We ran PBE+D3(BJ) on the (11-20) hexagonal MgBC surface [P-6m2, no. 187] (4.3 Å film) (remark: doubtful: it includes the strain energy of another functional's geometry) and found that its surface energy is 2.11 J/m2. When rhombohedral Bi2MnTe4 [R-3m, no. 166] is calculated with PET-OMat-S+D3(BJ) (machine-learned potential), the energy of formation is -0.21 eV/atom.